Calculated properties

When a C atom (in C3H9Si; bonded to 3 H and Si; one of 3 alike) of reacted SiMe3(NHSiMe3) (split into C3H10NSi (on Hf) and C3H9Si (on O)) on bare monoclinic HfO2(001) (coverage 0.95 per nm²) is calculated with PBEsol ΔSCF on r²SCAN+rVV10 geometries (remark: its lab check passed, but had no case like this; the surface is metastable, as it has a lower form; other products may be lower), the core-level C 1s binding energy (from the vacuum level of the adsorbate-free surface, calibrated to one measured line) is 289.56 eV.
We ran r²SCAN ΔSCF on r²SCAN+rVV10 geometries on a surface C atom (bonded to 3 H, and to C of the adsorbate; 0.2 Å below the adsorbate-free surface's top heavy atom) beside reacted 2,2,6,6-tetramethyl-3,5-heptanedione (enol) (turned into C12H23O2 (with CH3 from the slab, on Si)) on a-SiO2 carrying 2.1 trimethylsilyloxy groups and 2.1 OH per square nanometre (coverage 0.69 per nm²) (remark: its lab check passed, but had no case like this; one small patch, and a learned potential made the glass; the surface is metastable, as it has a lower form; other products may be lower) and found that its core-level C 1s binding energy (from the vacuum level of the adsorbate-free surface, calibrated to one measured line) is 289.00 eV.